1. Al2O3 (amorphous) on Ga2O3(-201) (β phase), O atom (bonded to 3 Al at 1.78 to 1.84 Å; 4.6 Å from the defect's centre; 3.6 Å into the amorphous Al2O3 from the other interface) at an O vacancy (charge +2; 5.4 Å into the amorphous Al2O3 from the interface) in a stack: PBEsol ΔSCF on HSE06 geometries (remark: atoms' shifts narrowly missed their lab check; one small model of the interface; the glass has partly ordered; includes a wider rearrangement of the stack; atoms move off their sites) O 1s binding energy shift with respect to the same atom without the defect 1.30 eV, initial-state component of the O 1s CLS vs. the same atom in the defect-free cell 1.24 eV, screening part of the defect-induced O 1s core-level shift (same atom, with vs. without the defect) 0.06 eV
2. c-indium oxide, pair made of a Ga-on-In substitution and an In vacancy, charge -1, on the In site with 6 O at 2.13 to 2.23 Å, atom: O with 1 O at 1.50 Å and 2 In at 2.26 to 2.29 Å, 1.9 Å from the defect: r2SCAN ΔSCF (remark: such values missed their lab check) O 1s core-level binding energy shift from the defect-free crystal 1.06 eV, initial-state contribution to the O 1s core-level shift relative to the perfect crystal 0.86 eV, ΔE_B(O 1s) due to final-state effects (vs. the pristine host) 0.20 eV
3. clean (111) surface of iridium, O atom (in C2CoNO3; bonded to N) of reacted Co(CO)3(NO) (split into C2CoNO3 (on Ir) and CO (on Ir)), adsorbate coverage of 0.98 per nm²: RPBE ΔSCF on r2SCAN+rVV10 geometries (remark: not checked against measurements; other products may be lower) O 1s BE shift (after adding the work function of the surface without adsorbates, reference: O attached to N in Co(CO)3(NO) vapor) -3.43 eV
4. amorphous SiO2 film with TaN(001) top and bottom electrodes and 4.0 × 10¹⁴ cm⁻² of extra oxygen, O atom (bonded to 1 Si at 1.66 Å and 1 Ta at 1.92 Å with an angle of 141°; 2.7 Å from the defect's centre; 2.2 Å into the amorphous SiO2 from the electrode's outer plane) at interstitial N (2.0 Å into the amorphous SiO2 from the electrode's outer plane) in a stack: LAK ΔSCF on r2SCAN geometries (remark: atoms' shifts narrowly missed their lab check; one small model of the interface; atoms move off their sites) O 1s binding energy shift with respect to the same atom without the defect -1.93 eV
5. bare GaN(10-10), O atom (bonded to N and Ga of the surface) of adsorbed atomic O, coverage 1.01 per nm²: PBEsol ΔSCF on r2SCAN+rVV10 geometries (remark: not checked against measurements) E_B(O 1s) − E_B(O 1s of O bonded to 2 H in gas-phase H2O) -4.24 eV
6. a-In–Ga–Zn–O with cation ratio In:Ga:Zn = 1:2:1, O atom (neighbours Ga at 1.84 Å (which has 4 O), Zn at 1.88 Å (4 O), Zn at 1.94 Å (3 O); 2.67 Å from the defect) at an O vacancy holding one H (charge -1; as H on metal; the missing O was bonded to 2 In and 1 Ga; nearest metals Zn at 1.6 Å, Ga at 1.7 Å, In at 2.3 Å, In at 2.5 Å and In at 3.7 Å): r2SCAN ΔSCF (remark: not checked against measurements; a learned potential made the glass; metals trap two of the electrons, and in HSE06 such forms are almost never as stable as charge +1; without the cell's charged background, about 0.2 eV higher per unit of positive charge) E_B(O 1s) − ⟨E_B(O 1s, defect-free film)⟩ -0.47 eV
7. indium zinc oxide (amorphous, 2 In per 1 Zn), O atom (of a hydroxyl; neighbours Zn at 1.98 Å (which has 4 O), In at 2.09 Å (5 O), In at 2.52 Å (6 O); H at 0.977 Å; 0.98 Å from the defect) at interstitial H (charge -1; as a hydroxyl; nearest metals In at 2.4 Å, In at 2.5 Å, In at 2.6 Å, Zn at 2.6 Å and In at 2.9 Å): LAK ΔSCF on r2SCAN geometries (remark: a learned potential made the glass; the structure isn't a minimum in HSE06; it may ionize in a larger cell; metals trap two of the electrons, and in HSE06 such forms are almost never as stable as charge +1; includes a lasting rearrangement of the glass; without the cell's charged background, about 0.2 eV higher per unit of positive charge) E_B(O 1s) − ⟨E_B(O 1s, defect-free film)⟩ 1.46 eV
8. SiO2(101) (α-cristobalite, single SiOH: 4.9 nm⁻²), O atom (in C4H13N2O3Si; bonded to O and Si) of the adsorbed product of the step O-SiH(NMe2)2* + O3 → O-Si(NMe2)2(OOOH)* (earlier: SiH(NMe2)3 binds at O-H and loses NMe2 as HNMe2), adsorbate coverage of 0.61 per nm²: HSE06 ΔSCF on r2SCAN+rVV10 geometries (remark: not checked against measurements; the product may have lower forms; less sure, as electrons probably drifted into a level that the hole pulls down) chemical shift ΔE_b of the oxygen 1s binding energy relative to oxygen bonded to oxygen in O3 vapour -3.01 eV
9. indium gallium oxide (amorphous, 1 In per 5 Ga), O atom (of a hydroxyl; neighbours Ga at 1.98 Å (which has 5 O), In at 2.11 Å (4 O); H at 0.984 Å; 0.98 Å from the defect) at interstitial H (charge -1; as a hydroxyl; nearest metals Ga at 2.4 Å, In at 2.6 Å, Ga at 2.6 Å, Ga at 2.9 Å and In at 3.2 Å): HSE06 ΔSCF on r2SCAN geometries (remark: a learned potential made the glass; metals trap two of the electrons, and in HSE06 such forms are almost never as stable as charge +1; includes a lasting rearrangement of the glass; without the cell's charged background, about 0.2 eV higher per unit of positive charge) E_B(O 1s) − ⟨E_B(O 1s, defect-free film)⟩ 0.14 eV
10. amorphous In-Zn oxide (In:Zn = 1:5), O atom (neighbours Zn at 1.84 Å (which has 4 O), Zn at 1.98 Å (4 O), Zn at 2.05 Å (5 O), In at 2.16 Å (6 O)), defect-free, quenched sample 3: r2SCAN ΔSCF (remark: not checked against measurements; a learned potential made the glass) E_B(O 1s) − ⟨E_B(O 1s, defect-free film)⟩ -0.60 eV
11. Al2O3/GaN(0001), O atom (bonded to 3 Al at 1.79 to 1.85 Å; 2.6 Å from the defect's centre; 1.1 Å into the amorphous Al2O3 from the interface at the N face (000-1) of GaN) at an N vacancy (charge +1; 0.9 Å into the GaN from the interface at the N face (000-1) of GaN) in a stack: r2SCAN ΔSCF on HSE06 geometries (remark: atoms' shifts narrowly missed their lab check; one small model of the interface; the glass has partly ordered) O 1s binding energy shift relative to the average inside the defect-free amorphous Al2O3 1.07 eV
12. gallium phosphide, pair made of a Cd-on-Ga substitution and an O-on-P substitution, charge -2, atom: O with 2 Ga at 1.87 Å and 1 Cd at 2.32 Å, part of the defect: PBEsol ΔSCF on r2SCAN geometries (remark: such values missed their lab check; one k-point can split like atoms by about 0.3 eV) O 1s core-level binding energy shift relative to substitutional O on the P site in charge state +1 -1.94 eV
13. clean (0001) surface of hexagonal La2O3, surface O atom (bonded to 3 La, and to Si of the adsorbate; 0.6 Å above the adsorbate-free surface's top heavy atom) beside reacted SiCl4 (split into Cl3Si (on La and O) and Cl (on La)), adsorbate coverage of 0.83 per nm²: HSE06 ΔSCF on r2SCAN+rVV10 geometries (remark: its lab check passed, but had no case like this; the substrate's O line converged slowly; other products may be lower; a little less sure, as it converged slowly) O 1s CLS relative to the substrate component 2.97 eV
14. film of ZrO2 on SiO2-covered Si(001), O atom (bonded to 2 Si at 1.65 to 1.66 Å with an angle of 140°; 2.6 Å from the defect's centre; 2.9 Å into the amorphous SiO2 from the Si/SiO2 interface at the channel's upper face) at an O vacancy (charge 0; 2.2 Å into the amorphous SiO2 from the Si/SiO2 interface at the channel's upper face) in a stack: r2SCAN ΔSCF on HSE06 geometries (remark: atoms' shifts narrowly missed their lab check; one small model of the interface) O 1s binding energy shift with respect to the same atom without the defect -0.39 eV
15. hydroxylated monoclinic HfO2(-111), with 2.3 terminal OH and 2.3 bridging OH per nm², O atom (in H2O2Zr; bonded to H and Zr) of the adsorbed product of the step O-H* + O-Zr(OH)3* → (O)2Zr(OH)2* + H2O (earlier: ZrCl4 binds at O-H and loses Cl as HCl, then H2O replaces the grafted group's Cl with OH, releasing HCl (three times)), coverage 0.76 per nm²: r2SCAN ΔSCF on r2SCAN+rVV10 geometries (remark: not checked against measurements; the product may have lower forms) E_B(O 1s) − E_B(O 1s of O bonded to 2 H in gas-phase H2O) -2.89 eV, O 1s BE shift, initial-state part (reference: O bonded to 2 H in gas-phase H2O) -0.02 eV, core-hole screening part of the O 1s CLS relative to O coordinated to 2 H in an isolated H2O molecule -2.87 eV
16. bare Cu(111), O atom (in ClO2W; bonded to W, and to Cu of the surface; one of 2 alike) of reacted WO2Cl2 (split into ClO2W (on Cu) and Cl (on Cu)), coverage 1.14 per nm²: r2SCAN ΔSCF on r2SCAN+rVV10 geometries (remark: not checked against measurements; other products may be lower) O 1s BE shift (after adding the work function of the surface without adsorbates, reference: O attached to W in WO2Cl2 vapor) -3.07 eV, O 1s BE shift, initial-state part (adsorbate-free surface WF added, reference: O bonded to W in gas-phase WO2Cl2) -0.04 eV, electronic relaxation part of the work-function-corrected oxygen 1s XPS shift vs. O attached to W in WO2Cl2 vapour (Φ of the adsorbate-free surface added) -3.03 eV
17. gallium zinc oxide (amorphous, 1 Ga per 2 Zn), O atom (of a hydroxyl; neighbours Zn at 1.94 Å (which has 4 O), Zn at 2.05 Å (4 O), Zn at 2.25 Å (3 O); H at 0.969 Å; 0.97 Å from the defect) at interstitial H (charge -1; as a hydroxyl; nearest metals Zn at 2.3 Å, Zn at 2.4 Å, Zn at 2.4 Å, Zn at 2.7 Å and Ga at 2.9 Å): r2SCAN ΔSCF (remark: a learned potential made the glass; it may ionize in a larger cell; metals trap two of the electrons, and in HSE06 such forms are almost never as stable as charge +1; includes a lasting rearrangement of the glass; without the cell's charged background, about 0.2 eV higher per unit of positive charge) E_B(O 1s) − ⟨E_B(O 1s, defect-free film)⟩ 1.37 eV
18. a-ZrO2/a-Al2O3 stack, O atom (bonded to 2 Al at 1.72 to 1.76 Å with an angle of 139°; 5.2 Å from the defect's centre; 5.5 Å into the amorphous Al2O3 from the interface) at an O vacancy (charge 0; 3.0 Å into the amorphous Al2O3 from the interface) in a stack: PBEsol ΔSCF on HSE06 geometries (remark: atoms' shifts narrowly missed their lab check; one small model of the interface) O 1s binding energy shift with respect to the same atom without the defect 0.42 eV, initial-state component of the O 1s CLS vs. the same atom in the defect-free cell 0.44 eV, screening part of the defect-induced O 1s core-level shift (same atom, with vs. without the defect) -0.02 eV
19. a-SiO2/a-InGaZnO4 stack, O atom (bonded to 1 H at 0.98 Å, 2 Zn at 2.04 to 2.06 Å and 1 In at 2.22 Å; bonded to the added H; 5.1 Å into the amorphous InGaZnO4 from the other interface) at an O vacancy with added 2 H (charge +4; 6.0 Å into the amorphous InGaZnO4 from the interface) in a stack: PBEsol ΔSCF on HSE06 geometries (remark: atoms' shifts narrowly missed their lab check; one small model of the interface; includes a wider rearrangement of the stack; an unsure alignment; the passivant doesn't stay bonded at the defect) O 1s binding energy shift relative to the average inside the defect-free amorphous InGaZnO4 1.56 eV, initial-state contribution to the O 1s core-level shift relative to the mean line position inside defect-free amorphous InGaZnO4 0.99 eV, total minus initial-state O 1s BE shift, both measured from the mean line inside the amorphous InGaZnO4 with the defect absent 0.57 eV
20. o-Hf0.5Zr0.5O2(100) on a-SiO2, O atom (bonded to 1 Si at 1.63 Å, 1 Zr at 2.05 Å and 1 Hf at 2.77 Å; 4.1 Å from the defect's centre; at the interface) at an O vacancy with added 2 H (charge 0; 0.3 Å into the amorphous SiO2 from the interface) in a stack: PBEsol ΔSCF on HSE06 geometries (remark: atoms' shifts narrowly missed their lab check; one small model of the interface; the alloy is an ordered stand-in; atoms move off their sites) O 1s binding energy shift with respect to the same atom without the defect -0.04 eV, initial-state component of the O 1s CLS vs. the same atom in the defect-free cell 0.00 eV, screening part of the defect-induced O 1s core-level shift (same atom, with vs. without the defect) -0.04 eV
21. amorphous Ga-Zn oxide (Ga:Zn = 1:1), O atom (neighbours Ga at 1.93 Å (which has 4 O), Zn at 1.94 Å (4 O), Ga at 2.00 Å (3 O), Zn at 2.07 Å (4 O); 1.7 Å from the defect) at an O vacancy (charge 0; the missing O was bonded to 2 Ga and 1 Zn; nearest metals Ga at 1.4 Å, Zn at 1.8 Å, Ga at 2.0 Å, Zn at 3.1 Å and Zn at 3.2 Å): r2SCAN ΔSCF (remark: not checked against measurements; a learned potential made the glass) E_B(O 1s) − ⟨E_B(O 1s, defect-free film)⟩ 0.26 eV
22. 2H-MoS2 [P63/mmc], O on S's site next to Ta on Mo's site, 2H polytype, at the measured lattice, charge -1, atom: O with 1 Ta at 2.06 Å and 2 Mo at 2.08 Å, part of the defect: PBEsol ΔSCF on r2SCAN geometries (remark: such values missed their lab check) O 1s core-level binding energy shift relative to substitutional O on the S site in charge state 0 -0.51 eV
23. structural model 3 of SiO2 on (001)-oriented Si, O atom (bonded to 2 Si at 1.61 to 1.67 Å with an angle of 134°; 3.0 Å from the defect's centre; 1.4 Å into the amorphous SiO2 from the interface) at a Si dangling bond (backed by three Si, a centre of the Pb family) with B in place of the Si (charge -1; spin moment 1 μB; 1.1 Å into the Si from the interface) in a stack: HSE06 ΔSCF (remark: atoms' shifts narrowly missed their lab check; one small model of the interface; the mean of any spin-split line) O 1s binding energy shift relative to the average inside the defect-free amorphous SiO2 -1.45 eV
24. a-Al2O3/a-InGaZnO4 stack, O atom (bonded to 1 Ga at 1.89 Å and 2 In at 2.06 to 2.12 Å; 4.4 Å from the defect's centre; 4.4 Å into the amorphous InGaZnO4 from the interface) at C on O's site with added H (charge +5; 2.7 Å into the amorphous InGaZnO4 from the interface) in a stack: HSE06 ΔSCF (remark: atoms' shifts narrowly missed their lab check; one small model of the interface; includes a wider rearrangement of the stack; atoms move off their sites) O 1s binding energy shift relative to the average inside the defect-free amorphous InGaZnO4 0.31 eV